Crystal	Symmetry	Case	Theory	Mean radial displacement of the defect's first coordination shell (positive outward) [Å]	Largest displacement magnitude among host-lattice atoms [Å]
CHfTeZr	P63mc, no. 186	neutral Te on the Hf site, 32-atom host supercell	r2SCAN	0.201	0.213
Fr2O4TaTl	Imm2, no. 44	neutral O monovacancy (5-fold site), 32-atom host supercell	HSE06	-0.093	0.551
Hg3Se4Tl2	C2/c, no. 15	neutral Hg on the Tl site, 36-atom host supercell	r2SCAN	-0.055	0.219
Cd5Zn2S6Se	R3m	neutral S vacancy (site 3 of 6), 42-atom cell	HSE06	-0.382	0.559
CdS5SeZn5	Cm, no. 8	neutral Se on the S site (site 1 of 5), 36-atom host supercell	r2SCAN	0.087	0.099
Mg3Zr	P4/mmm	neutral Mg-on-Zr antisite, 32-atom cell	r2SCAN	0.004	0.049
InNi3Sn2	P6/mmm, no. 191	neutral Sn monovacancy, 36-atom host supercell	r2SCAN	0.045	0.253
GeSi2Sn3	Cm, no. 8	neutral Sn monovacancy (site 3 of 6), 36-atom host supercell	r2SCAN	-0.788	2.720
As3BiLa6Te2	P-1, no. 2	neutral As monovacancy (site 1 of 2), 36-atom host supercell	r2SCAN	0.082	0.109
Al4AsP3	Pmm2, no. 25	neutral As on the P site (site 1 of 2), 32-atom host supercell	HSE06	0.061	0.062
AlHfPt	P-62c, no. 190	neutral Pt monovacancy (10-fold site), 36-atom host supercell	r2SCAN	-0.021	0.132
CaNi8	I4/mmm, no. 139	neutral Ni monovacancy (next to 2 Ca and 10 Ni), 27-atom host supercell	r2SCAN	-0.022	0.284